Simulation summary

Within PBE0-D3(BJ)//ωB97X-D3(BJ), gaseous BMe3(NHMe2) (name: (dimethylamine)trimethylboron) (remark: not checked against measurements) is found to have a vertical ionization energy of 9.16 eV and an adiabatic ionization energy (AIE) of 8.06 eV.
Within LAK on r2SCAN geometries, an O atom (bonded to 2 In and 1 Zn; 3.13 Å from the defect) at an O vacancy with one H 3.0 Å away (charge -1; as H on metal; the missing O was bonded to 2 In and 1 Zn; the metals nearest to the vacant site are In at 1.4 Å, In at 2.4 Å, Zn at 2.6 Å, Ga at 3.1 Å and In at 3.7 Å) in amorphous InGaZnO4 of low density (4.75 g/cm³) (remark: such values missed their lab check; a learned potential made the glass; metals trap two of the electrons, and in HSE06 such forms are almost never as stable as charge +1) is found to have a ¹⁷O quadrupole coupling constant (C_Q) of 3.84 MHz.
a 4-atom Pd cluster on θ-TaN(0001) with a full layer of NH in the sites of the next N (lowest total energy among the structures sampled, no cluster-surface reaction) was studied in RPBE (remark: the same calculation in r2SCAN+rVV10 missed its lab check; a lower flat form between the capping groups may have been missed; a cluster changed between flat and heaped in this method; an idealized termination), where its per-atom dissociation energy of the supported cluster into isolated adatoms equals 1.20 eV, its E_detach (one atom to an isolated adatom) equals 2.09 eV and its binding energy per atom relative to free atoms (positive = bound) equals 1.54 eV.
Within CCSD(T)//ωB97X-D3(BJ), the homogeneous gas reaction in which SiH3OCH3 and AlH3 swap ligands to yield SiH4 and AlH2(CH3O) (remark: not checked against measurements) is found to have an enthalpy change from reactants to products at 298 K of -54.7 kJ/mol.
Within RPBE, silicon (Si) (space group #194) (hexagonal-diamond structure, in tension along [0001], other stresses relaxed) (remark: not checked against measurements) is found to have an engineering tensile strain at peak stress of 17.5 %.
Within DFT (r2SCAN), the recoil ejection of AlCl2 from the surface of initially bare Al(110), then modified (added Cl: 8.9 per nm²) (kick along the outward normal to the group AlCl2 as a whole, which has 2 Al-Cl bonds to the surface and whose Al lies 1.66 Å below the highest atom, 0.90 nm² cell at 0 K) (remark: this method missed its lab check on differences between elements' cohesive energies) is found to have a rigid separation energy of neutral AlCl2 from the surface (no atoms relaxed) of 3.80 eV.
Vacancy-mediated migration of Nb in RuTi (space group #221) (occupying the Ru lattice site, associated with a missing Ru atom) was studied in DFT (r2SCAN) (remark: a structure wasn't relaxed in its final electronic state), where its QB(Nb, TS) from Bader charge analysis equals -0.33 e, its Nb magnetic moment at the saddle point equals 0 Bohr magnetons, its relaxation volume at the saddle point equals 6.2 Å³, its minimum Nb-Ti distance at the transition state equals 2.66 angstrom and its minimum Nb-Ru distance at the transition state equals 3.04 angstrom.
Within rev-vdW-DF2, the splitting of surface-bound SiH2Cl2 into adsorbed SiHCl2 and one hydrogen adatom on the silicon-terminated (112) face of tetragonal WSi2 precovered with 12.9 oxygen atoms per square nanometer (in-plane cell area 1.24 nm²) (remark: not checked against measurements; the surface itself rearranges; may include a further rebuilding of the surface) is found to have a reaction energy E_rxn, non-interacting separate adsorbates of -0.30 eV.
Within PBE0-D3(BJ)/SMD//B3LYP-D4, the cleavage of the Ge–Ge bond in the Ge cluster model Ge(OH)2F-GeH3 by aqueous HF2⁻ (3 additional explicit H₂O, etchant at 1 mol L⁻¹, associative reaction path) (remark: this method missed its lab check; in ωB97M-V/SMD it lies below a neighboring minimum, so is no barrier from that side) is found to have a ΔG‡ of TS4 (H transfer) measured from the separated reactants at 25 °C of 120.3 kJ/mol.
Within RPBE//r2SCAN+rVV10, the reaction Hf(dmae)* + F* + Hdmae(g) → Hf(dmae)2* + HF(g) (dmae = 2-dimethylaminoethoxide) at a top Hf atom (originally bonded to 6 F; already out on the surface, 6.3 Å from its lattice site) on fluorinated (-111)-oriented slab of monoclinic HfO2 with 18.3 × 10¹⁴ fluorine atoms per cm² (after surface restructuring, in a cell of 1.31 nm²) (remark: not checked against measurements; includes a rearrangement of the surface; the last uptake includes an O atom's return to its site; the surface has many rebuilt forms, and lower ones may exist; the surface is metastable, as it has a lower form) is found to have a reaction energy of the ligand uptake step of -0.15 eV.
Within harmonic transition-state theory on optB88-vdW//rev-vdW-DF2, Zn(C2H5)2* dissociation to Zn(C2H5)* + C2H5* on Ir(111) with 3.1 acac/nm² preadsorbed (1.61 nm² cell, acac: acetylacetonate) (remark: the same calculation in rev-vdW-DF2 missed its lab check on clean surfaces' barriers; it may split as it lands; the layer has a lower arrangement that the search missed; the layer rearranges into a higher form than its reference, and a lower one may exist; the search may have missed a lower arrangement of the layer; getting through the layer probably has a higher barrier; may be too fast, as any rise to the separated fragments isn't counted) is found to have a decadic logarithm of the forward rate coefficient in s⁻¹ at 200 °C of 3.9, a decadic logarithm of the forward rate coefficient in s⁻¹ at 300 °C of 5.0 and a decadic logarithm of the forward rate coefficient in s⁻¹ at 400 °C of 5.8.
Within DD-PBE0 on HSE06 geometries, Ta on Ti's site in rutile TiO2 (space group P42/mnm) (charge 0, spin 1/2, about C2v symmetry, nucleus: Ti with 6 O at 1.86 to 2.03 Å, 2.86 Å from the atom with the most spin, the higher in isotropic coupling's size of 2 such) (remark: hardly checked against measurements for such a metal; the defect's images may have set the spin's place; much of the isotropic part may be the PAW potential's error; the orbital term is left out, and may be large) is found to have a ⁴⁷Ti Fermi contact term a_iso of 3.08 MHz.
Within RPBE on r2SCAN geometries, vacancy-mediated migration of Cd in titanium silicon carbide (Ti3SiC2) (space group #194) (occupying the Si lattice site, associated with a missing Si atom) (remark: the same calculation in r2SCAN missed its lab check) is found to have an activation energy of diffusion at a fixed vacancy concentration of 0.78 eV.
The point defect Cd_Si in zinc-blende SiGe (space group #216) (atomically ordered alloy, net magnetization 1 μB/cell (q = -1), 0 μB/cell (q = -2)) was studied in DFT (r2SCAN) (remark: less sure for a partly filled level; such barriers missed their lab check, and real ones can be far lower), where its classical thermal barrier for electron capture from the 1D configuration-coordinate model, starting charge state -1 equals 0.25 eV.
Within r2SCAN ΔSCF, a Zn atom (neighbours O at 1.93, 1.95 and 1.97 Å; H at 1.64 Å; nearest metal Ga at 2.92 Å; 1.64 Å from the defect) at an O vacancy with one H 2.2 Å away (charge -1; as H on metal; the missing O was bonded to 2 Ga and 1 Zn; the metals nearest to the vacant site are Ga at 1.4 Å, Ga at 1.6 Å, Zn at 2.4 Å, Ga at 2.7 Å and Zn at 3.1 Å) in Ga-Zn-O in the amorphous phase (Ga:Zn at. ratio 5:1) (remark: not checked against measurements; a learned potential made the glass; metals trap two of the electrons; without the cell's charged background, about 0.2 eV higher per unit of positive charge) is found to have a Zn 2p core-level shift (CLS) from the mean Zn binding energy in the pristine film of -0.21 eV.
Ni_i migration in niobium disilicide (NbSi2) (space group #180) was studied in RPBE on r2SCAN geometries (remark: not checked against measurements), where its diffusion barrier along [100] equals 2.02 eV, its migration energy for three-dimensional diffusion equals 2.28 eV and its dissolution energy of Ni at the rate-limiting saddle point (reference: bulk nickel) equals 2.98 eV.
CH3CH(CH3)OH(ads) on Cl-precovered Rh(111) with an Cl areal density of 6.0 × 10^14 cm⁻² (in-plane cell area 1.01 nm²) was studied in rev-vdW-DF2, where its d_min(O–Rh), adsorbate O to surface Rh equals 2.19 angstrom, its adsorbate C–C bond length equals 1.52 angstrom and its C-O bond length of the adsorbed species equals 1.47 angstrom.
An In atom (with a share of the trapped electrons; neighbours O at 2.11, 2.22, 2.27 and 2.34 Å; nearest metal Zn at 2.57 Å; 1.97 Å from the defect) at an O vacancy with one H 2.0 Å away (charge -1; as H on metal; the missing O was bonded to 3 In and 1 Zn; the metals nearest to the vacant site are Zn at 1.5 Å, In at 2.0 Å, In at 2.3 Å, In at 2.8 Å and In at 3.0 Å) in In-Zn-O in the amorphous phase (In:Zn at. ratio 1:1) was studied in LAK ΔSCF on r2SCAN geometries (remark: not checked against measurements; a learned potential made the glass; it may ionize in a larger cell; metals trap two of the electrons, and in HSE06 such forms are almost never as stable as charge +1; without the cell's charged background, about 0.2 eV higher per unit of positive charge), where its In 3d core-level shift (CLS) from the mean In binding energy in the pristine film equals -0.48 eV.
The point defect Cr_C in diamond (carbon) (charge -1, spin 1/2, about D2d symmetry, nucleus: Cr with 12 C at 1.78 to 2.57 Å, part of the defect and with the most spin) was studied in hybrid DFT (HSE06) (remark: transition-metal guests' couplings missed their lab check; the orbital term is left out, and may be large), where its ⁵³Cr dipolar hyperfine coupling A_dip (A∥ = A_iso + 2A_dip) equals -23.7 MHz.
Within rev-vdW-DF2//r2SCAN+rVV10, the ligand transfer F* + GaCl3 → Cl* + GaFCl2, which hands Cl to a top Sc atom (originally bonded to 5 F) on (100) ScF3 at the fivefold site (surface area of 1.62 nm² per cell) (remark: not checked against measurements) is found to have an energy of the most stable bound state found, relative to the separated reactants of -1.86 eV and a reaction energy from the deepest bound state found to the separated products of 2.33 eV.
polar orthorhombic (Pca21) ZrO2 with Mg on 6.25% of the cation sites and Nb on 12.5% of the cation sites (stress-free, one quasi-random Zr26Nb4Mg2O64 cell, single domain, axis 1 the long one and 3 along the polarization as counted from fluorite) was studied in DFT (r2SCAN) (remark: not checked against measurements), where its stiffness coefficient C11 equals 291 GPa, its stiffness coefficient C22 equals 364 GPa, its stiffness coefficient C33 equals 364 GPa, its stiffness coefficient C23 equals 116 GPa, its stiffness coefficient C13 equals 76 GPa and its stiffness coefficient C12 equals 107 GPa.
The point defect Li_i in rhombohedral yttrium oxyfluoride (space group #166) was studied in DFT (r2SCAN) (remark: this charge state isn't settled), where its QTAIM charge of the Li atom with the defect in the -1 charge state equals 0.90 e.
The (H_i + Ta_Hf) complex in monoclinic hafnium oxide (space group #14) (total magnetization (μB): 1 for q = -1, 2 for q = -2, metastable minimum for q = -1) was studied in HSE06 + one-dimensional multiphonon theory (remark: the pair isn't bound at some charges; such values missed their lab check badly, and real capture can be far faster), where its σn (direct multiphonon, 300 K, q = -1) equals 7e-17 cm², its σn (direct multiphonon, 150 K, q = -1) equals 1.4e-17 cm², its σn (direct multiphonon, 450 K, q = -1) equals 1.5e-16 cm², its Cn (300 K, direct multiphonon capture, defect charge q = -1 before capture) equals 6.6e-10 cm³/s and its activation energy of the electron capture cross-section near 300 K, charge state -1 equals 0.05 eV.
Within r2SCAN+rVV10, tetragonal P42/nmc Hf0.75Zr0.25O2 with Ga substituting 12.5% of the cation sites and charge-compensating vacancies on 3.12% of the O sites (cell and ions relaxed to zero stress, single Hf21Zr7Ga4O62 SQS cell) (remark: the tetragonal cell is distorted, and is tetragonal only on average) is found to have an average effective coordination number of Ga of 4.4, an average length of bonds to Ga of 1.911 angstrom, an average effective coordination number of Hf of 6.6, an average length of bonds to Hf of 2.128 angstrom, an average effective coordination number of Zr of 6.7 and an average length of bonds to Zr of 2.145 angstrom.